## hexagonal SrBi$_2$O(BO$_3$)$_2$ (P6$_3$/m, #176)
r2SCAN+rVV10 results
bulk over shear modulus: 2.06
longitudinal sound speed: 4.42 km/s
transverse sound speed: 2.40 km/s
mean sound speed: 2.68 km/s
Debye temperature: 341 K
minimum lattice thermal conductivity: 0.94 W/(m K)

## monoclinic MgIn$_2$F$_8$ (C2/m, #12)
DFT-r2SCAN results
elastic constant (C46): 12.2 GPa